Calculated properties

When tungsten hexachloride in Im-3m (under biaxial strain of -0.5% in the (001) plane) is calculated with DFT (LDA), the E(ε) − E(0) is 0.653 meV per atom and the mean in-plane stress (negative in compression) is -0.190 GPa.

When Al₂PSb in R3m ([1-100], [11-20] shear strain component = +3.6%) is calculated with DFT-PBE, the E(ε) − E(0) is 3.929 meV per atom and the σ_shear is 1.383 GPa.

When Nb2CN in P4/nmm (+4.5% uniaxial strain along [001], other dimensions held) is calculated with PET-MAD-S 1.6 (machine-learned potential), the E(ε) − E(0) is 29.90 meV per atom and the stress along the uniaxial loading direction (positive for tension) is 17.07 GPa.

When IrCu₇ in P4/mmm (under uniaxial strain of -1.5% in the [110] direction) is calculated with SevenNet-l3i5 (machine-learned potential), the E(ε) − E(0) is 1.199 meV per atom and the stress along the uniaxial loading direction (positive for tension) is -2.162 GPa.

We ran PET-OMAD-S (machine-learned potential) on δ-MoN in P63mc (-2% biaxial strain in the (0001) plane) and found that its E(ε) − E(0) is 13.64 meV per atom and its mean in-plane stress (negative in compression) is -11.42 GPa.

When Ge₃SiC in R3m (-3% uniaxial deformation along [0001], cell otherwise fixed) is calculated with DFT-PBEsol, the E(ε) − E(0) is 12.13 meV per atom and the stress along the uniaxial loading direction (positive for tension) is -7.407 GPa.

We ran DFT-PBEsol on niobium diarsenide in C2/m (under uniaxial strain of +0.5% in the [100] direction) and found that its E(ε) − E(0) is 0.377 meV per atom and its stress along the uniaxial loading direction (positive for tension) is 1.563 GPa.

We ran PET-OMat-S (machine-learned potential) on PtCo₇Ge₇Si in Cm (under biaxial strain of -3% in the (010) plane) and found that its E(ε) − E(0) is 9.566 meV per atom and its mean in-plane stress (negative in compression) is -3.328 GPa.

When MgCd₂ZnS₄ in P3m1 ((0001) plane strained biaxially by +1.5%, remaining dimensions unchanged) is calculated with DFT-PBEsol, the E(ε) − E(0) is 3.843 meV per atom and the mean in-plane stress (negative in compression) is 1.984 GPa.

We ran GFN1-xTB (tight binding) on 3R-molybdenum disulfide in R3m (under biaxial strain of -1.5% in the (0001) plane) (remark: doubtful: it relaxed to a cell whose proportions differ from the given one's by over 8%) and found that its E(ε) − E(0) is 4.915 meV per atom and its mean in-plane stress (negative in compression) is -3.008 GPa.

We ran DFT-PBEsol on Hf₄CP₄ in I4/mmm ((001) plane strained biaxially by -3.6%, remaining dimensions unchanged) and found that its E(ε) − E(0) is 54.23 meV per atom and its mean in-plane stress (negative in compression) is -10.94 GPa.

We ran PET-OMat-S (machine-learned potential) on Ti2CN in Pmmn (+0.8% uniaxial strain along [010]) and found that its E(ε) − E(0) is 0.917 meV per atom and its stress along the uniaxial loading direction (positive for tension) is 3.603 GPa.

When silica in P6₂22 ((11-20) plane strained biaxially by +3%, remaining dimensions unchanged) is calculated with DFT-PBE (remark: doubtful), the E(ε) − E(0) is 22.81 meV per atom.

When Ge₅Si₉ in Imm2 ([100], [001] shear strain component = +3.38%) is calculated with Tersoff (force field), the E(ε) − E(0) is 5.106 meV per atom and the σ_shear is 2.307 GPa.

When Ga₃AlO₆ in Cm (+2% uniaxial deformation along [010], cell otherwise fixed) is calculated with PET-MAD-S 1.6+D3(BJ) (machine-learned potential), the E(ε) − E(0) is 4.337 meV per atom and the stress along the uniaxial loading direction (positive for tension) is 6.789 GPa.

When scandium aluminate in R3c (under uniaxial strain of +1% in the [1-100] direction) is calculated with rigid-ion Morse (force field), the E(ε) − E(0) is 0.926 meV per atom and the stress along the uniaxial loading direction (positive for tension) is 2.949 GPa.

We ran r2SCAN+rVV10 on boron arsenide in P6₃/mmc ((0001) plane strained biaxially by +1%, remaining dimensions unchanged) and found that its E(ε) − E(0) is 5.063 meV per atom and its mean in-plane stress (negative in compression) is 4.352 GPa.

When Hg₄ZnS₅ in R3m (under biaxial strain of -0.8% in the (10-10) plane) is calculated with PBE+D3, the E(ε) − E(0) is 0.616 meV per atom and the mean in-plane stress (negative in compression) is -0.498 GPa.

We ran revPBE+D3(BJ) on α-beryllium oxide ((10-10) plane strained biaxially by +2.4%, remaining dimensions unchanged) and found that its E(ε) − E(0) is 17.64 meV per atom and its mean in-plane stress (negative in compression) is 12.49 GPa.

We ran DFT-PBEsol on titanium orthosilicate in C2 ((010) plane strained biaxially by +2%, remaining dimensions unchanged) and found that its E(ε) − E(0) is 1.879 meV per atom and its mean in-plane stress (negative in compression) is 1.203 GPa.

When cubic CsO₄Cl (under uniaxial strain of -1% in the [110] direction) is calculated with DFT (LDA), the E(ε) − E(0) is 0.126 meV per atom and the stress along the uniaxial loading direction (positive for tension) is -0.210 GPa.

We ran DFT-PBE on ZrTiO4 in Cmmm (-1.6% biaxial strain in the (100) plane) and found that its E(ε) − E(0) is 10.20 meV per atom and its mean in-plane stress (negative in compression) is -8.511 GPa.

When Co4GeSi3 in R3 (-3% biaxial strain in the (10-10) plane, other dimensions held) is calculated with DFT-PBEsol, the E(ε) − E(0) is 36.08 meV per atom and the mean in-plane stress (negative in compression) is -19.08 GPa.

We ran DFT-PBE on ZrRuGe₂Si₂ in C2 (under uniaxial strain of -1% in the [010] direction) and found that its E(ε) − E(0) is 0.568 meV per atom and its stress along the uniaxial loading direction (positive for tension) is -1.089 GPa.

When Ga₂AlAs₃ in P3m1 (+2% uniaxial deformation along [11-20], cell otherwise fixed) is calculated with GFN1-xTB (tight binding), the E(ε) − E(0) is 2.638 meV per atom and the stress along the uniaxial loading direction (positive for tension) is 1.799 GPa.

We ran DFT-PBEsol on W2Si3C5 in I-4m2 (-3% biaxial strain in the (001) plane) (remark: doubtful) and found that its E(ε) − E(0) is 24.63 meV per atom.

When La2CoO4 in I4/mmm (+2% biaxial strain in the (001) plane, other dimensions held) is calculated with SevenNet-l3i5 (machine-learned potential), the E(ε) − E(0) is 8.751 meV per atom and the mean in-plane stress (negative in compression) is 4.913 GPa.

We ran SevenNet-0 (machine-learned potential) on CdTiH₃F₃ in Pmmm (under uniaxial strain of -2.4% in the [010] direction) and found that its E(ε) − E(0) is 5.423 meV per atom and its stress along the uniaxial loading direction (positive for tension) is -4.157 GPa.

We ran SevenNet-0+D3(BJ) (machine-learned potential) on In₆AlPAs₆ in Cm ((010) plane strained biaxially by +2%, remaining dimensions unchanged) and found that its E(ε) − E(0) is 7.712 meV per atom and its mean in-plane stress (negative in compression) is 2.166 GPa.

We ran PET-OMAD-S (machine-learned potential) on Hf4ZrN5 in Immm (+0.5% biaxial strain in the (001) plane) and found that its E(ε) − E(0) is 0.939 meV per atom and its mean in-plane stress (negative in compression) is 2.603 GPa.

We ran DFT-PBEsol on ZrNb2MoN4 in P-3m1 (+2% biaxial strain in the (11-20) plane) (remark: doubtful) and found that its E(ε) − E(0) is 16.44 meV per atom.

When a freestanding sheet of MnGaAlS₄ (uniaxially strained in-plane by +4.5%, normal to a shortest lattice vector, remaining dimensions unchanged) is calculated with MACE-MPA-0 (machine-learned potential), the E(ε) − E(0) is 9.557 meV per atom and the σ2D (uniaxial, tensile positive) is 3.752 N/m.